Calculated properties

B on Si's site next to O on C's site in 4H-SiC (P63mc) (4H polytype, charge +1, Cs symmetry, atom: the defect's B, with 3 C as neighbours) was studied in r2SCAN meta-GGA, where its on-site force constant along the stiffest axis (all other atoms fixed) equals 23.2 eV/Å², its second-largest eigenvalue of the single-atom Hessian (all other atoms frozen) equals 22.8 eV/Å² and its self-force constant along the softest principal axis with the rest of the lattice frozen equals 15.7 eV/Å².
Within r2SCAN meta-GGA, N-site C next to N-site S in w-AlN (charge +1, Cs symmetry, atom: the defect's C, with 4 Al as neighbours) is found to have an on-site force constant along the stiffest axis (all other atoms fixed) of 23.7 eV/Å², a second-largest eigenvalue of the single-atom Hessian (all other atoms frozen) of 22.7 eV/Å² and a self-force constant along the softest principal axis with the rest of the lattice frozen of 13.9 eV/Å².
O-site C next to O-site N in ferroelectric orthorhombic HfO2 (charge +1, at a 4-fold site of O, C1 symmetry, atom: the defect's C, with 1 N, 4 Hf and 2 O as neighbours) was studied in r2SCAN meta-GGA, where its on-site force constant along the stiffest axis (all other atoms fixed) equals 45.8 eV/Å², its second-largest eigenvalue of the single-atom Hessian (all other atoms frozen) equals 21.7 eV/Å² and its self-force constant along the softest principal axis with the rest of the lattice frozen equals 6.71 eV/Å².